DFT results

Crystal	Case	Method	Remark	Result
gaseous Nb(CH3O)4F	-	ωB97X-D3(BJ)	-	molecular dipole moment 0.44 D
gaseous NiI(NO)	-	ωB97X-D3(BJ)	spin-contaminated	molecular dipole moment 3.15 D
gaseous LiC10H18N3, the monomer of Li2(C10H18N3)2 (C10H18N3 has SMILES CN(C)Cc1ccc(CN(C)C)[n-]1)	from the crystal with space group P21/c, 4 formula units per primitive cell	rev-vdW-DF2	-	molecular dipole moment 6.07 D
gaseous C3H6AsN (SMILES C[As](C)C#N)	from the crystal with space group P1̄, 2 formula units per primitive cell	rev-vdW-DF2	-	molecular dipole moment 4.56 D; lowest harmonic frequency ω_min 116 cm^-1; mean As–C bond distance 1.973 Å
gaseous Al2(tBu)4(C2H5N2)(NH2) (C2H5N2 has SMILES C=N[N-]C)	from the crystal with space group P21/c, 4 formula units per primitive cell	rev-vdW-DF2	-	molecular dipole moment 1.52 D; mean Al–N bond distance 1.962 Å; mean Al–C bond distance 2.016 Å
gaseous Rh(CH2CHCH2)(SiH2Cl)Cl(CO)	-	ωB97X-D3(BJ)	-	molecular dipole moment 3.86 D
gaseous Fe2(C3H6Se2)(CO)6 (C3H6Se2 has SMILES [Se-]CCC[Se-])	from the crystal with space group P21, 2 formula units per primitive cell, an ordered model of a disordered crystal	rev-vdW-DF2	-	molecular dipole moment 5.34 D; lowest harmonic frequency ω_min 24 cm^-1; mean Fe–C bond distance 1.768 Å; mean Fe–Se bond distance 2.384 Å; mean Fe–Fe distance across the bridging ligands 2.555 Å
gaseous In(OOH)F2	-	ωB97X-D3(BJ)	-	molecular dipole moment 1.98 D
gaseous Al(hfac)(Me)2	from the crystal with space group I41/a, 8 formula units per primitive cell, hypothetical packing copied from the In analogue, an ordered model of a disordered crystal	rev-vdW-DF2	-	molecular dipole moment 1.00 D; mean Al–O bond distance 1.891 Å; mean Al–C bond distance 1.952 Å
gaseous IrH(hfac)(NH2)(CO)2	hfac: hexafluoroacetylacetonate	ωB97X-D3(BJ)	-	molecular dipole moment 2.78 D
gaseous V(CH3O)(OH)Cl3	-	ωB97X-D3(BJ)	-	molecular dipole moment 3.62 D
gaseous Hf(CH3CH2O)Cl3	-	ωB97X-D3(BJ)	-	molecular dipole moment 3.64 D